Calculated properties

## a single Sn adatom on monolayer 1T-ZrS2
HSE06+D3(BJ)//r²SCAN+rVV10 results
remark: the same calculation in r2SCAN+rVV10 missed its lab check on metal adatoms; the program warned about an electronic state; may depend on the cell and k-mesh
adsorption energy from the free atom (negative if bound): -2.391 eV

## splitting of adsorbed TiF₄ into adsorbed TiF₃ and one fluorine adatom on Al-terminated Al₃Ti(110) with aluminum predeposited at an areal density of 17.1 atoms/nm², slab cell with a surface area of 1.4 nm²
rev-vdW-DF2 results
remark: a structure isn't fully relaxed; DFT didn't follow the whole path
Ti-F distance in the transition state (breaking bond): 1.94 Å
magnitude of the transition state's imaginary frequency (rigid slab): 35 cm-1
net Bader charge on the adsorbate in the transition state: -0.96 e
zero-point correction to the forward barrier: 0.00 eV

## a-InGaZnO₄ cooled at a rate of 270 × 10¹² K/s, O atom (bonded to 3 In and 1 Ga; 3.84 Å from the defect) at interstitial H (charge +1; as a hydroxyl; nearest metals Ga at 2.4 Å, Zn at 2.5 Å, Ga at 3.2 Å, Ga at 3.3 Å and In at 3.4 Å)
LAK on r²SCAN geometries results
remark: such values missed their lab check; a learned potential made the glass
quadrupole coupling C_Q of ¹⁷O: -2.13 MHz

## amorphous mixed oxide of indium, gallium and zinc in the atomic proportions 2:1:2, Zn atom (bonded to 4 O; to 5 O without the defect; 2.80 Å from the defect) at an O vacancy (charge +2; the missing O was bonded to 2 In and 1 Zn; nearest metals In at 1.7 Å, In at 2.4 Å, Zn at 2.8 Å, Ga at 3.1 Å and Zn at 3.5 Å)
HSE06 on r²SCAN geometries results
remark: such values missed their lab check; a learned potential made the glass
quadrupole coupling C_Q of ⁶⁷Zn: 11.6 MHz